Calculated properties

r2SCAN+rVV10 predicts that the etch step (*Si)(*SiH)2SiCl + H2O(g) → (*Si)(*SiH)SiCl(OH) + *SiH2 (H2O breaking the Si-Si chain bond) on Si(110):H (1 H per top Si) (1.25 nm² cell) (remark: its k-points omit Γ, so the gap may be too wide) has a highest occupied orbital energy of the initial slab on the absolute vacuum scale of -5.47 eV and an E_LUMO (slab, before reaction, vs. vacuum) of -3.39 eV. r2SCAN+rVV10 gives the reaction O-H* + GeMe4 → O-GeMe3* + CH4 (first ligand exchange) on α-cristobalite SiO2(101) with a single-silanol surface concentration of 4.9 × 10¹⁴ cm⁻² (1.63 nm² cell) a top of the slab's occupied states referenced to vacuum before the step of -8.31 eV, a pre-reaction slab LUMO (vs. vacuum) of -1.60 eV and a change in outward dipole moment per cell from the initial surface to the transition state of 0.96 e Å.